Computed values

r2SCAN+rVV10 predicts that an inhibitor layer of CF3COOH (bound by CF3COOH → C2O2F3* + ½ H2) on bare Cu(111) (1.48 nm² cell) (remark: this method missed its lab check on layers' densities and losses) has a reaction energy per added molecule from 0 to 0.7 per nm² of -0.92 eV, a reaction energy per added molecule from 0.7 to 1.3 per nm² of -1.02 eV, a reaction energy per added molecule from 1.3 to 2 per nm² of -0.96 eV, a reaction energy per added molecule from 2 to 2.7 per nm² of -1.03 eV, a reaction energy per added molecule from 2.7 to 3.4 per nm² of -1.02 eV and a reaction energy per added molecule from 3.4 to 4 per nm² of -1.14 eV.
rev-vdW-DF2 predicts that an ordered monolayer of the carboxylic acid C5H10O2 (R-COOH → RCOO* + ½ H2, R = butyl) on clean TiN(100) (remark: not checked against measurements; a small difference, which magnifies errors) has a reaction energy per additional molecule as coverage goes from 3.20 to 3.74 nm⁻² (negative if favourable) of -2.4 eV and a reaction energy per additional molecule as coverage goes from 3.74 to 4.48 nm⁻² (negative if favourable) of -2.7 eV.
rev-vdW-DF2//r2SCAN+rVV10 predicts that an inhibitor layer of (dimethylamino)trimethylsilane (bound by SiMe3(NMe2) → SiC3H9* + C2H6N*) on W(110) surface covered by half a monolayer of oxygen on triply coordinated sites in a (2×1) pattern (lateral cell area: 1.70 nm²) (remark: r2SCAN+rVV10 missed its lab check on layers' densities and losses; sensitive to the site) has a reaction energy per added molecule from 0 to 0.6 per nm² of -1.70 eV, a reaction energy per added molecule from 0.6 to 1.2 per nm² of -1.44 eV and a reaction energy per added molecule from 1.2 to 1.8 per nm² of -0.31 eV.
rev-vdW-DF2//r2SCAN+rVV10 gives an inhibitor layer of pinacolborane (bound by HBpin + H* → BC6H12O2* + H2) on a-HfO₂ slab with 6.7 surface OH per nm² (lateral cell area: 1.19 nm²) (remark: r2SCAN+rVV10 missed its lab check on layers' densities and losses; one patch of a glass that a learned potential made; sensitive to the site) a reaction energy per added molecule from 0 to 0.8 per nm² of -1.65 eV, a reaction energy per added molecule from 0.8 to 1.7 per nm² of -1.50 eV and a reaction energy per added molecule from 1.7 to 2.5 per nm² of -1.38 eV.
rev-vdW-DF2//r2SCAN+rVV10 gives an inhibitor layer of methanesulfonic acid (bound by MeSO3H → CH3SO3* + ½ H2) on bare Ru(0001) (1.57 nm² cell) (remark: r2SCAN+rVV10 missed its lab check on layers' densities and losses) a reaction energy per added molecule from 0 to 0.6 per nm² of -1.87 eV, a reaction energy per added molecule from 0.6 to 1.3 per nm² of -1.85 eV, a reaction energy per added molecule from 1.3 to 1.9 per nm² of -1.81 eV, a reaction energy per added molecule from 1.9 to 2.5 per nm² of -1.80 eV, a reaction energy per added molecule from 2.5 to 3.2 per nm² of -1.71 eV and a reaction energy per added molecule from 3.2 to 3.8 per nm² of -1.72 eV.
RPBE//r2SCAN+rVV10 gives an inhibitor layer of (dimethylamino)trimethylsilane (bound by SiMe3(NMe2) → SiC3H9* + C2H6N*) on Mo(110) surface covered by half a monolayer of oxygen on triply coordinated sites in a (2×1) pattern (lateral cell area: 1.82 nm²) (remark: r2SCAN+rVV10 missed its lab check on layers' densities and losses; sensitive to the site) a reaction energy per added molecule from 0 to 0.6 per nm² of -0.08 eV, a reaction energy per added molecule from 0.6 to 1.1 per nm² of 0.02 eV and a reaction energy per added molecule from 1.1 to 1.7 per nm² of 2.38 eV.
RPBE//r2SCAN+rVV10 gives an inhibitor layer of butanethiol (bound by BuSH → C4H9S* + ½ H2) on bare platinum(111) (lateral cell area: 1.67 nm²) (remark: r2SCAN+rVV10 missed its lab check on layers' densities and losses) a reaction energy per added molecule from 4.2 to 4.8 per nm² of 0.35 eV, a reaction energy per added molecule from 4.8 to 5.4 per nm² of 0.89 eV and a reaction energy per added molecule from 5.4 to 6 per nm² of 3.06 eV.
optB88-vdW on rev-vdW-DF2 geometries gives an ordered monolayer of the alkene C8H8 (Si-H* + R-CH=CH2 → Si-CH2CH2R*, R = phenyl) on Si(111), with one H on each top Si atom (remark: not checked against measurements; a small difference, which magnifies errors) a reaction energy per additional molecule as coverage goes from 3.13 to 3.91 nm⁻² (negative if favourable) of -2.4 eV and a reaction energy per additional molecule as coverage goes from 3.91 to 5.21 nm⁻² (negative if favourable) of -0.7 eV.
HSE06-D3(BJ)//r2SCAN+rVV10 gives an inhibitor layer of isopropanol (bound by iPrOH + OH* → C3H7O* + H2O) on a-Al₂O₃ slab with 7.2 surface OH per nm² (lateral cell area: 1.11 nm²) (remark: r2SCAN+rVV10 missed its lab check on layers' densities and losses; one patch of a glass that a learned potential made; the slab has a lower form) a reaction energy per added molecule from 0 to 0.9 per nm² of -0.33 eV, a reaction energy per added molecule from 0.9 to 1.8 per nm² of -0.25 eV, a reaction energy per added molecule from 1.8 to 2.7 per nm² of -0.29 eV, a reaction energy per added molecule from 2.7 to 3.6 per nm² of -0.17 eV and a reaction energy per added molecule from 3.6 to 4.5 per nm² of 0.42 eV.
r2SCAN+rVV10 predicts that an inhibitor layer of butanal (bound by butanal + H* → C4H9O*) on β-Si3N4(0001) with 6.0 OH and 6.0 NH per nm² (1.50 nm² cell) (remark: this method missed its lab check on layers' densities and losses; the slab has a lower form; this layer may not form) has a reaction energy per added molecule from 4 to 4.7 per nm² of -0.61 eV, a reaction energy per added molecule from 4.7 to 5.3 per nm² of -0.82 eV, a reaction energy per added molecule from 5.3 to 6 per nm² of -0.49 eV and a reaction energy per added molecule from 6 to 6.7 per nm² of 4.03 eV.
rev-vdW-DF2 predicts that an ordered monolayer of the carboxylic acid C7H6O2 (R-COOH → RCOO* + H*, R = phenyl, H* on a surface anion) on clean anatase TiO₂(101) surface (remark: not checked against measurements; a small difference, which magnifies errors) has a reaction energy per additional molecule as coverage goes from 2.58 to 3.45 nm⁻² (negative if favourable) of -1.7 eV.
optB88-vdW on rev-vdW-DF2 geometries predicts that an ordered monolayer of the phosphonic acid C8H19O3P (R-PO(OH)2 → RPO3H* + H*, R = octyl, H* on a surface anion) on clean (1̄11) surface of monoclinic ZrO₂ (remark: not checked against measurements; a small difference, which magnifies errors; at one density or more, a proton has passed between the heads, so the equation gives their average form; at one density or more, protons moved, so the layer isn't quite the equation's product) has a reaction energy per additional molecule as coverage goes from 2.25 to 4.51 nm⁻² (negative if favourable) of -2.7 eV.